compound & space group & system & theory & remark & surface formation energy [J/m²] & experiment \\
\hline
Ag3In & P-3m1 & (10-10) surface, 5.2 Å film & rev-vdW-DF2 & doubtful: it includes the strain energy of another functional's geometry & 0.69 & - \\
Sc$_4$AlInN$_6$ & C2/m & (010) face, 9.4 Å thick layer & r2SCAN & - & 2.72 & - \\
HfZrCN & Pmn2$_1$ & (100) face, 8.1 Å thick layer & MACE-MPA-0 (machine-learned potential) & - & 2.69 & - \\
palladium diantimonide & Pa-3 & (001) face, 6.6 Å thick layer & SevenNet-0 (machine-learned potential) & - & 0.34 & - \\
Cd$_2$SSe & R3m & (11-20) face, 8.6 Å thick layer & MACE-MPA-0 (machine-learned potential) & - & 0.27 & - \\
Ti2HgSn & Pmmm & (110) surface, 4.8 Å film & PET-OMat-S (machine-learned potential) & - & 0.93 & - \\
L10 NiPt & P4/mmm & (110) surface, 9.6 Å film & PBE & - & 2.03 & - \\
RbCd$_4$As$_3$ & R-3m & (11-20) face, 8.9 Å thick layer & r2SCAN & doubtful: it includes the strain energy of another functional's geometry & 0.42 & - \\
face-centered cubic titanium & - & (110) face, 8.6 Å thick layer & r2SCAN & - & 2.01 & Ti (phase not stated): mean surface energy = 1.7 J/m² (high temperature, printed temperature unit doubtful) \\
GaAlSb$_2$ & Cm & (010) face, 11.2 Å thick layer & PET-OMat-S (machine-learned potential) & - & 0.26 & - \\
TaWSi$_4$ & Cmmm & (100) face, 6.9 Å thick layer & vdW-DF-C09 & doubtful: it includes the strain energy of another functional's geometry & 2.75 & - \\
fluorite-type cobalt disilicide & - & (111) face, 18.4 Å thick layer & RPBE & doubtful: it includes the strain energy of another functional's geometry & 1.32 & - \\